First-principles data

tetragonal MnGe2 in I4/mcm
functional: optB86b-vdW
DOS near EF (about ±0.2 eV): 0.591 states/eV per atom
spin polarization P close to the Fermi level: -9.39 %
maximum local spin moment: 1.726 μB

tetragonal CrPtPd6 in P4/mmm, Ag_Pt defect, site fraction 1/4
functional: mBEEF
remark: doubtful: it includes the strain energy of another functional's geometry
ΔE_sub: 0.06 eV

monoclinic PtSTe in P2_1/m, (010) slab, 13.6-Å-thick slab
functional: TM
remark: doubtful: it includes the strain energy of another functional's geometry
surface energy per unit area: 1.03 J m-2

tetragonal Sr2Pd4GeAs3 in P-4m2, neutral V_As defect (4-fold site), 30-atom supercell, referenced to the pure elements
functional: DFT-PBEsol
remark: doubtful: it relaxed to a cell whose proportions differ from the given one's by over 8%
defect formation enthalpy ΔHf: 1.57 eV

rhombohedral Y3Tl in R-3m, In_Tl defect, doped at 1 in 9, biaxially strained by +0.75% in the (111) plane
functional: DFT-r2SCAN
DOS near EF (about ±0.4 eV): 1.235 states/eV per atom

Na2SO3 in P-3, neutral Na vacancy (site 3 of 3), 36-atom cell, from the pure elements
functional: DFT-r2SCAN
defect formation enthalpy ΔHf: 3.84 eV

tetragonal WNi8 in I4/mmm, (001) slab, 5.3-Å-thick slab
functional: WC
computed band gap: 0.00 eV

Lu5Ga3O in Fmmm, neutral Ga vacancy (9-fold site), 36-atom cell, from the pure elements
functional: DFT-r2SCAN
defect formation enthalpy ΔHf: 2.79 eV

triclinic Cu4Ge2Se5S in P1
functional: DFT-r2SCAN
mass density: 5.454 g cm⁻³
nearest-neighbor distance averaged over all atoms: 2.347 Å
lattice constant a: 6.729 Å
cell length b: 6.752 Å
lattice parameter c: 6.757 Å
average distance between Se and its 4 nearest neighbours: 2.402 Å

orthorhombic ZnIn2SnN4 in Pmm2
functional: GAM
computed band gap: 0.00 eV

RbKZnSi in Amm2
functional: DFT-HSE06
computed band gap: 0.82 eV

tetragonal Hf2TaRu in P4/mmm, (110) slab, 11.3-Å-thick slab
functional: DFT-PBEsol
WF: 4.28 eV